Calculated properties

## HfZrSnS6 (R3, #146), atomically thin sheet, 2 layers
r2SCAN+D3(BJ)+SOC results
valence band maximum below the vacuum level: 6.90 eV

## ScVAu4 (P4/mmm, #123), substitutional Ag on the Au site (next to 5 Au, 4 Sc and 1 V), 1 in 16
r2SCAN meta-GGA results
density of states within about 0.4 eV of the Fermi energy: 0.462 states/eV per atom
spin polarization near the Fermi level: 30.65 %
net magnetic moment of the simulation cell (spin only): 7.645 μB
highest spin moment of any atom: 2.197 μB

## YNiF5 (C2/c)
r2SCAN+rVV10 results
remark: not the ground state
highest spin moment of any atom: 1.764 μB

## Ba2YOsO6 (Fm-3m)
MACE-MPA-0 (machine-learned potential) results
remark: not the ground state
formation enthalpy: -2.61 eV atom⁻¹

## ZrSe3 (P21/m), Bi substituting for Se (site 2 of 3), 1 in 24
r2SCAN meta-GGA results
computed occupied-unoccupied gap: 0.000 eV

## Nb3Mo2Ru (Cmmm, #65), (010) surface, 13.5 Å film
HISS results
remark: doubtful: it includes the strain energy of another functional's geometry
E_surf: 3.03 J m-2

## Cd4ZnSSe4 (Imm2, #44)
r2SCAN meta-GGA results
crystal density: 5.329 g cm⁻³
mean distance to the closest neighbouring atom: 2.571 Å
mean nearest-neighbour (NN) distance of selenium for a coordination number of 4: 2.606 Å

## HfZr5Ru4 (P4/mmm), (110) surface, 9.1 Å film
DFT (PBEsol) results
work function φ: 4.16 eV

## Ti6Rh7Al16 (Fm-3m), Au substituting for Rh (site 1 of 2), 1 in 7
DFT (PBEsol) results
substitution energy E_sub: 0.89 eV

## ordered In0.4Al0.6P (C2, #5)
HSEsol results
computed lowest direct bandgap: 2.751 eV

## InGaTeS5 (P1, #1)
r2SCAN meta-GGA results
computed E_gap: 2.19 eV

## RbK3Ag2Sb2 (Pm), neutral Sb-on-Ag antisite, 32-atom cell
r2SCAN meta-GGA results
largest displacement of a host atom: 0.414 Å

## Zr2TiSi2 (P4/mbm, #127), substitutional vanadium on the Ti site, 1 in 6
r2SCAN-L results
density of states within about 0.4 eV of the Fermi energy: 0.820 states/eV per atom

## CsSnSbBr6 (P312, #149), (11-20) surface, 3.7 Å film
DFT (PBEsol) results
valence band maximum below the vacuum level: 6.03 eV

## Au2CuSn4 (C2/m)
GAM results
density of states within about 0.2 eV of the Fermi energy: 0.344 states/eV per atom

## UAl4 (uranium tetraaluminide) (Imma, #74), (100) surface, 6.5 Å film
SevenNet-l3i5 (machine-learned potential) results
remark: not the ground state
E_surf: 1.21 J m-2